Calculated properties

| Compound | Symmetry | Case | measured | Method | Remark | Result |
|---|---|---|---|---|---|---|
| C<sub>5</sub>Ta<sub>2</sub>Zr<sub>3</sub> | R-3m, no. 166 | - | - | r2SCAN | - | bulk modulus 273 GPa |
| pseudowollastonite-type strontium metasilicate | - | - | density 3.65 g/cm³ (monoclinic) | r2SCAN+rVV10 | - | density 3.69 g/cm³; energy above competing phases -45 meV/atom; cohesive energy 6.37 eV/atom |
| inverse perovskite InLa<sub>3</sub>O(1 1 0) surface | - | - | - | r2SCAN+rVV10 | - | surface energy 1.29 J/m² |
| BBa<sub>3</sub>BiO<sub>3</sub> | P6<sub>3</sub>/mmc, no. 194 | - | - | Boltzmann equation in r2SCAN+rVV10 | - | share of the lattice thermal conductivity that is tunnelling between modes at 300 K by the Boltzmann equation in r2SCAN 5.67 %; ratio of the best direction's lattice thermal conductivity to the worst's at 300 K by the Boltzmann equation in r2SCAN 1.11; lattice thermal conductivity in its worst direction at 300 K by the Boltzmann equation in r2SCAN 1.71 W/(m K); mean width of the phonons, as a share of their frequency, at 300 K by the Boltzmann equation in r2SCAN 3.15 %; mean lattice thermal conductivity at 300 K by the Boltzmann equation in r2SCAN 1.83 W/(m K) |
| Al<sub>4</sub>Ni<sub>15</sub>V | P4/mmm, no. 123 | - | - | r2SCAN | the magnetic order is undecided | net moment 0.13 μB per atom |
| Lu<sub>2</sub>MnS<sub>4</sub> | Fd-3m, no. 227 | - | - | r2SCAN | - | shear modulus 29 GPa; Young's modulus 76 GPa |
| Ba<sub>2</sub>BiLuO<sub>6</sub> | R-3, no. 148 | - | - | r2SCANh | - | static permittivity 22.7 |
| AgBaO<sub>8</sub>S<sub>2</sub> | C2/m, no. 12 | - | - | HSE06, on the structure from r2SCAN, of the electrons alone, at long wavelengths | - | refractive index 1.737; birefringence 0.401 |
| As<sub>2</sub>HgSn | I-42d, no. 122 | temperature: 300, grain: 20, mass of: Hg, mass: 112.4 | - | Boltzmann equation in r2SCAN+rVV10, with Hg's mass set to 112.4 | - | mean width of the phonons, as a share of their frequency, at 300 K by the Boltzmann equation in r2SCAN, with one element's mass changed 2.92 %; share of the lattice thermal conductivity that is tunnelling between modes at 300 K by the Boltzmann equation in r2SCAN, with one element's mass changed 7.31 %; share of the heat-carrying phonons' scattering that is by four-phonon collisions at 300 K by the Boltzmann equation in r2SCAN, with one element's mass changed 38.4 %; free path beyond which half of the heat is carried at 300 K by the Boltzmann equation in r2SCAN, with one element's mass changed 12.8 nm |
| Fe<sub>3</sub>Sc<sub>2</sub>Si | P6<sub>3</sub>/mmc, no. 194 | - | - | r2SCAN | only rough, in a semimetal | ratio of the second-greatest to the greatest of the three principal plasma energies 0.78 |
| B<sub>4</sub>La<sub>2</sub>Rh<sub>4</sub>Ru | Fmmm, no. 69 | - | - | fully quasi-harmonic phonons in HSE06 (with r2SCAN's k-mesh correction) | - | mean linear thermal expansion at 300 K in the full quasi-harmonic approximation by HSE06 7.3 10⁻⁶/K |
| In4Sb3P | P-43m | - | - | Boltzmann equation in r2SCAN+rVV10 | - | share of the lattice thermal conductivity that is tunnelling between modes at 300 K by the Boltzmann equation in r2SCAN 1.21 %; ratio of the best direction's lattice thermal conductivity to the worst's at 300 K by the Boltzmann equation in r2SCAN 1.00; lattice thermal conductivity in its worst direction at 300 K by the Boltzmann equation in r2SCAN 10.31 W/(m K); mean width of the phonons, as a share of their frequency, at 300 K by the Boltzmann equation in r2SCAN 1.07 %; mean lattice thermal conductivity in r2SCAN with dispersion forces at 300 K 10.31 W/(m K) |
| perovskite SrHfS3 | Pnma | - | - | r2SCAN | - | shear modulus 43 GPa; Young's modulus 110 GPa |
| YMoC2 | Pnma | (001) surface | - | PBEsol | - | surface energy 1.98 J/m² |
| NiAs-type CuSn | - | - | - | r2SCAN | - | plasma energy in r2SCAN 8.26 eV; resistivity at 300 K of a square wire 8 nm wide in r2SCAN 17.1 μΩ cm; phonon-limited resistivity at 77 K by Ziman's formula in r2SCAN 1.16 μΩ cm; Drude lifetime of the electrons at 300 K in r2SCAN 12.1 fs; rise of the phonon-limited resistivity with temperature at 300 K in r2SCAN 0.348 % per K; ratio of the highest to the lowest resistivity by direction in r2SCAN 1.33 |
| AlInS<sub>3</sub> | P6<sub>1</sub>, no. 169 | - | - | r2SCAN+rVV10 | - | density 3.41 g/cm³; energy above competing phases 4 meV/atom; cohesive energy 4.13 eV/atom |